DFT results

elementary step O2* → 2O* on Rh(211) in the presence of 1.7 acac* per nm², 1.78 nm² cell, acac: acetylacetonate by harmonic transition-state theory on r2SCAN+rVV10//rev-vdW-DF2 (remark: the same calculation in rev-vdW-DF2 missed its lab check on clean surfaces' barriers; the slab's lower magnetic state isn't used) -> log10 of the backward rate constant in s⁻¹ (300 °C, per site at unit coverages) -11.9
amorphous Ga-Zn mixed oxide with a molar Ga-to-Zn ratio of 1:1, O atom (neighbours Ga at 1.86 Å (which has 4 O), Ga at 1.93 Å (4 O), Ga at 1.97 Å (4 O); 1.86 Å from the defect) at an O vacancy (charge +2; the missing O was bonded to 2 Ga and 1 Zn; nearest metals Ga at 2.0 Å, Ga at 2.4 Å, Zn at 2.7 Å, Ga at 3.5 Å and Ga at 3.7 Å), smeared by 1 eV, energy axis anchored to the peak position measured for ZnO by r2SCAN with half a core hole (remark: not checked against measurements; a learned potential made the glass) -> peak cross-section of the O K-edge absorption (1st of 3 peaks) 1.05 Mb, peak cross-section of the O K-edge absorption (2nd of 3 peaks) 1.22 Mb, peak cross-section of the O K-edge absorption (3rd of 3 peaks) 0.55 Mb
monoclinic HfO2(-111) bearing 2.3 terminal OH and 2.3 bridging OH per nm² (hydroxylated), reaction O-GaMe2* + H2O → O-GaMe(OH)* + CH4 (co-reactant's ligand exchange; following O-H* + GaMe3 → O-GaMe2* + CH4; the grafted Ga is bonded to one O and one OH of the surface), in-plane supercell area of 1.31 nm² by transition-state theory on RPBE//r2SCAN+rVV10 (remark: r2SCAN+rVV10 missed its lab check on barriers; a higher saddle may lie on the way; the barrier may be largely the molecule's release from another site) -> log10 of the rate of crossing the barrier in s⁻¹ (from the gas at 1 Torr, per free site, 300 °C) -2.3, log10 of the rate of crossing the barrier in s⁻¹ (from the gas at 1 Torr, per free site, 400 °C) -1.8, log10 of the rate constant of crossing the barrier in s⁻¹ (from the adsorbed state, 100 °C) -2.3, log10 of the rate constant of crossing the barrier in s⁻¹ (from the adsorbed state, 200 °C) 0.8, log10 of the rate constant of crossing the barrier in s⁻¹ (from the adsorbed state, 300 °C) 2.9, log10 of the rate constant of crossing the barrier in s⁻¹ (from the adsorbed state, 400 °C) 4.3
Al(CH3)3Cl on the Al/Ru-terminated (110) surface of RuAl by rev-vdW-DF2 (remark: some starts fell apart, so it may be short-lived) -> net Bader charge on the adsorbate -0.57 e, work function change on adsorption (one adsorbate per 1.01 nm²) -0.21 eV, highest harmonic wavenumber of the adsorbate 3048 cm-1
atomic N adsorbed on bare diamond(100), with symmetric dimers (2×1), adsorbate loading of 0.99 per nm² by rev-vdW-DF2//r2SCAN+rVV10 (remark: the same calculation in r2SCAN+rVV10 missed its lab check) -> adsorption energy (negative if bound) -4.02 eV, adsorption energy (against half a free N2 molecule) 1.14 eV
breaking by water, helped by H3PO4, of the Si-Si bond of an edge SiH(OH)-Si on a ten-atom silicon cage capped with H (a (100)-face cluster model of silicon), in aqueous solution, extra explicit waters: 3, etchant: 1 M, mechanism: associative by ωB97M-V/C-PCM//B3LYP-D4 (remark: this method missed its lab check) -> Gibbs energy of the reactant complex relative to the separated reactants (25 °C) 18.0 kJ/mol, Gibbs energy of the first intermediate relative to the separated reactants (adduct, 25 °C) 100.4 kJ/mol, Gibbs energy of the second transition state relative to the separated reactants (Si-Si breaks, 25 °C) 106.0 kJ/mol, Gibbs energy of the second intermediate relative to the separated reactants (with the bond broken and a new group on the center, 25 °C) 82.8 kJ/mol, Gibbs energy of the third transition state relative to the separated reactants (2 H transfers, 25 °C) 81.9 kJ/mol, Gibbs energy of the product complex relative to the separated reactants (25 °C) -52.7 kJ/mol
Ta_Zr substitutional defect in amorphous Zr41Si11N48, average over sites by r²SCAN (remark: not checked against measurements; a learned potential made the glass; the electronic state varies in some hops; sites were chosen for an easy hop of the host's atom) -> barrier to hop into a neighbouring Zr vacancy 2.25 eV, activation energy of the vacancy hop relative to Zr's own (barrier difference less binding) 0.26 eV
reactant complex of the gas-phase protolysis Sc(Me-amd)Cp2 + N2H4 → Sc(Me-amd)(NH2NH)Cp + CpH, singlet; Me-amd: N,N'-dimethylacetamidinate by ωB97X-D3(BJ) -> H-C distance (bond that the reaction forms) 2.57 Å, H-C Mayer bond order (bond that the reaction forms) 0.00